AgAu (P4/mmm) by r2SCAN meta-GGA -> longitudinal acoustic velocity (polycrystalline average) 3.390 km/s, polycrystalline shear wave velocity 1.413 km/s, θD^el 183.8 K
FePtNi (P3m1) by DFT (PBEsol) -> longitudinal acoustic velocity (polycrystalline average) 5.164 km/s, polycrystalline shear wave velocity 2.706 km/s, θD^el 387.4 K
InGa₃SbP₃ (R3m) by GFN1-xTB (tight binding) -> longitudinal acoustic velocity (polycrystalline average) 4.840 km/s, polycrystalline shear wave velocity 2.495 km/s, θD^el 286.7 K
normal spinel Mg₂SnO₄ by r2SCAN meta-GGA -> longitudinal acoustic velocity (polycrystalline average) 7.275 km/s, polycrystalline shear wave velocity 3.883 km/s, θD^el 577.2 K [expt.: longitudinal speed of sound = 6.83 km/s (spinel, polycrystal), transverse speed of sound = 3.91 km/s (spinel, polycrystal)]
Au₄BrCl₃ (Imm2) by PBE+D3(BJ) -> longitudinal acoustic velocity (polycrystalline average) 1.738 km/s, polycrystalline shear wave velocity 0.649 km/s, θD^el 74.57 K
Al₄PN₃ (P4̄3m) by DFT (PBE) -> longitudinal acoustic velocity (polycrystalline average) 9.301 km/s, polycrystalline shear wave velocity 5.288 km/s, θD^el 744.9 K
CsCl-type CsBr (Pm3̄m) by PET-OMAD-S (machine-learned potential) -> longitudinal acoustic velocity (polycrystalline average) 2.434 km/s, polycrystalline shear wave velocity 1.398 km/s, θD^el 137.4 K [expt.: longitudinal speed of sound = 2.491 km/s (CsCl type, single crystal, 286 K, Hill average of single-crystal constants, ultrasonic pulse), transverse speed of sound = 1.413 km/s (CsCl type, single crystal, 286 K, Hill average of single-crystal constants, ultrasonic pulse), Debye temperature = 125 K (from measurements near half the Debye temperature)]
cubic SrSnO₃ by MACE-MPA-0+D3(BJ) (machine-learned potential) -> longitudinal acoustic velocity (polycrystalline average) 6.555 km/s, polycrystalline shear wave velocity 3.789 km/s, θD^el 524.5 K
cubic perovskite CsHgCl₃ by PET-MAD-S 1.6 (machine-learned potential) -> longitudinal acoustic velocity (polycrystalline average) 3.214 km/s, polycrystalline shear wave velocity 1.694 km/s, θD^el 181.0 K
PdPtSn8 (C222) by DFT (PBEsol) -> longitudinal acoustic velocity (polycrystalline average) 3.569 km/s, polycrystalline shear wave velocity 1.874 km/s, θD^el 217.8 K
L12 Ni₃Pd (Pm3̄m) by MEAM (force field) -> longitudinal acoustic velocity (polycrystalline average) 5.487 km/s, polycrystalline shear wave velocity 2.846 km/s, θD^el 413.0 K
AlIn₇P₃As₂Sb₃ (Pm) by PET-OMAD-S (machine-learned potential) -> longitudinal acoustic velocity (polycrystalline average) 4.045 km/s, polycrystalline shear wave velocity 2.157 km/s, θD^el 234.5 K
In4Sb3P (P-43m) by DFT (PBE) -> longitudinal acoustic velocity (polycrystalline average) 3.588 km/s, polycrystalline shear wave velocity 1.961 km/s, θD^el 201.3 K
Sr₄Se₃S (Pm3̄m) by DFT (PBE) -> longitudinal acoustic velocity (polycrystalline average) 4.372 km/s, polycrystalline shear wave velocity 2.590 km/s, θD^el 273.6 K
Ba₃SrCl₈ (Pm3̄m) by DFT-LDA -> longitudinal acoustic velocity (polycrystalline average) 4.092 km/s, polycrystalline shear wave velocity 1.988 km/s, θD^el 215.7 K
zinc-blende SiGe by DFT-LDA -> longitudinal acoustic velocity (polycrystalline average) 6.444 km/s, polycrystalline shear wave velocity 3.910 km/s, θD^el 469.4 K